Hf2TiAl in P4/mmm, #123 by PBEsol -> elastic stiffness c13 86.75 GPa, elastic stiffness c33 177.4 GPa, elastic stiffness c44 95.01 GPa, ħω_p (directional average) 3.509 eV, bare in-plane plasma frequency ω_p,ab 3.561 eV, Drude plasma energy ħω_p along the c axis 3.402 eV
WIr in P4/mmm, #123 by PBEsol -> elastic stiffness c13 245.4 GPa, elastic stiffness c33 627.4 GPa, elastic stiffness c44 253.8 GPa, Poisson's ratio (Voigt–Reuss–Hill average) 0.261, polycrystalline P-wave velocity 5.530 km s⁻¹, v_t (polycrystal) 3.145 km s⁻¹
CaAg2TiS4 in I-4, #82 by PBEsol -> elastic stiffness c13 55.84 GPa, elastic stiffness c33 73.28 GPa, elastic stiffness c44 3.06 GPa, Poisson's ratio (Voigt–Reuss–Hill average) 0.455, polycrystalline P-wave velocity 4.177 km s⁻¹, v_t (polycrystal) 1.203 km s⁻¹
Be5MgS4Te2 in P3m1, #156 by r2SCAN -> elastic stiffness c13 33.41 GPa, elastic stiffness c33 169.7 GPa, elastic stiffness c44 33.71 GPa, Poisson's ratio (Voigt–Reuss–Hill average) 0.254, polycrystalline P-wave velocity 6.169 km s⁻¹, v_t (polycrystal) 3.542 km s⁻¹
Rh2Co4AlGa5 in I4/mmm, #139 by PBEsol -> elastic stiffness c13 160.1 GPa, elastic stiffness c33 299.9 GPa, elastic stiffness c44 115.3 GPa, largest single-site spin moment (m_max) 0.242 μB, Poisson's ratio (Voigt–Reuss–Hill average) 0.312, polycrystalline P-wave velocity 5.845 km s⁻¹
Ca2PCl in R-3m, #166 by PBEsol -> elastic stiffness c13 21.90 GPa, elastic stiffness c33 56.19 GPa, elastic stiffness c44 21.33 GPa, Poisson's ratio (Voigt–Reuss–Hill average) 0.246, polycrystalline P-wave velocity 5.345 km s⁻¹, v_t (polycrystal) 3.100 km s⁻¹
Na2MgSiSe4 in I-42m, #121 by PBEsol+D4 -> elastic stiffness c13 16.40 GPa, elastic stiffness c33 94.88 GPa, elastic stiffness c44 11.50 GPa, Poisson's ratio (Voigt–Reuss–Hill average) 0.307, polycrystalline P-wave velocity 3.658 km s⁻¹, v_t (polycrystal) 1.929 km s⁻¹
ZrSi4C5 in I-4, #82 by PBEsol -> elastic stiffness c13 152.5 GPa, elastic stiffness c33 310.8 GPa, elastic stiffness c44 123.9 GPa, Poisson's ratio (Voigt–Reuss–Hill average) 0.289, polycrystalline P-wave velocity 9.265 km s⁻¹, v_t (polycrystal) 5.045 km s⁻¹